Calculated properties

At the ωB97X-D3(BJ) level, the gas-phase oxidative addition Ru(acac)2(CO) + CH3OH → RuH(CH3O)(acac)2(CO) (acac: acetylacetonate) (remark: a species has a lower, rearranged form) shows a Hirshfeld charge on the Ru in the product of 0.56 e.